Simulation summary

formula & symmetry & case & theory & result \\
\hline
Fe$_{9}$CoPtPd & Pm, no. 6 & +1.6% uniaxial strain along [001], other dimensions held & GGA-PBEsol & mean NN distance 2.465 Å; shortest center-to-vertex distance in the Pd coordination polyhedron 2.472 Å; longest center-to-vertex distance in the Pd coordination polyhedron 3.160 Å \\
NaCuSe & P4/nmm & +2.4% biaxial strain in the (110) plane, other dimensions held & GGA-PBE & mean NN distance 2.727 Å; shortest center-to-vertex distance in the Se coordination polyhedron 2.583 Å; longest center-to-vertex distance in the Se coordination polyhedron 2.583 Å \\
rhombohedral BiFeO$_{3}$ & - & +3.6% biaxial strain in the (0001) plane, other dimensions held & GGA-PBEsol & mean NN distance 2.024 Å; shortest center-to-vertex distance in the Fe coordination polyhedron 1.962 Å; longest center-to-vertex distance in the Fe coordination polyhedron 2.188 Å \\
IrMoO$_{5}$ & Amm2, no. 38 & +3.6% biaxial strain in the (001) plane, other dimensions held & r²SCAN & mean NN distance 1.926 Å; shortest center-to-vertex distance in the O coordination polyhedron 1.776 Å; longest center-to-vertex distance in the O coordination polyhedron 2.074 Å \\
WCr$_{3}$O$_{8}$ & Pm, no. 6 & -1.5% biaxial strain in the (001) plane, other dimensions held & GGA-PBE & mean NN distance 1.896 Å; shortest center-to-vertex distance in the O coordination polyhedron 1.835 Å; longest center-to-vertex distance in the O coordination polyhedron 2.087 Å \\
InB3N2As2 & P3m1 & on the lattice of GaB3N2As2 & r2SCAN+rVV10 & mean NN distance 1.949 Å; average nearest-neighbor distance at the 3-coordinate In site 2.053 Å \\
In7GaTeSe7 & P3m1 & +1.5% shear strain between [11-20] and [1-100] & rev-vdW-DF2 & mean NN distance 2.664 Å; shortest center-to-vertex distance in the In coordination polyhedron 2.631 Å; longest center-to-vertex distance in the In coordination polyhedron 2.811 Å \\
GeGa2Te4 & I-4m2 & on the lattice of GeSb2Te4 & GGA-PBEsol & mean NN distance 2.868 Å; average nearest-neighbor distance at the 6-coordinate Ga site 2.956 Å \\